First-principles data

[PBEsol] Cu2 O4 Si1 [I-42d, tetragonal], +0.8% biaxial strain in the (001) plane (remark: doubtful): lowest q = 0 optical phonon frequency ν_opt (minus sign if imaginary) = 86.49 1/cm
[HISS] Rh2CuAl3 [Cmmm] (remark: without LO-TO splitting): highest-frequency Γ mode without LO–TO splitting = 354 1/cm
[r2SCAN+D3(BJ)-ATM] LiInRuH6 [P312]: static relative permittivity = 19
[PBEsol] Al4 In1 P1 Sb4 [R3m, rhombohedral], on the lattice of GaAl4PSb4: theoretical bandgap energy = 0.0 eV
[HSE06] C7 Si4 Zr3 [R3m, rhombohedral]: formation energy from the elements = -0.1 eV/atom
[OFR2] Ca1 Ge1 O3 [Pm-3m, cubic], on the lattice of CaSiO3: theoretical minimum direct band gap = 3.999 eV
[rMS-RPBEl] Cu2 Ge1 O4 [Fddd, orthorhombic]: theoretical bandgap energy = 0.7 eV
[LDA] F6 K1 Rh1 [R-3, rhombohedral], at 10 GPa: total magnetic moment per atom = 0.2 μB per atom